r2SCAN0 predicts that TaTl5O5 (space group Cmc2_1) has a r2SCAN0 band gap of 2.85 eV. r2SCAN+D4 gives CdSb2S3I2 (space group C2/m) a ΔEf of -0.45 eV atom⁻¹. hybrid DFT (HSE06) gives phosphorus oxynitride (space group P2_12_12_1) a volume per atom of 12.5 Å3/atom. DD-r2SCANH with spin-orbit coupling predicts that LuCd2InS4 (space group P-3m1) has a calculated bandgap of 2.22 eV. rev-vdW-DF2 predicts that Dy2MgO2Cl4 (space group P-3m1) (remark: 4f levels left out) has a calculated bandgap of 4.26 eV. Boltzmann equation in r2SCAN gives KSbB2O6 (space group R-3) (temperature: 300) a r2SCAN BTE lattice thermal conductivity at 300 K, averaged over x, y and z of 7.34 W/mK. DFT (r2SCAN) gives N-phase sodium niobate an optical permittivity ε_opt of 4.78, a min ω_opt(Γ) of 101 cm^-1, a highest optical phonon frequency for q → 0 including the nonanalytic term of 916 cm^-1, a lowest polar phonon frequency of 101 cm^-1 and a static birefringence Δn(0) of 1.34. hybrid DFT (HSE06) gives Pb2BaCl3F3 (space group P-62m) a calculated minimum direct band gap of 4.25 eV, a mass density of 6.30 g/cm3 and a ΔE vs. competing phases of 74 meV atom⁻¹.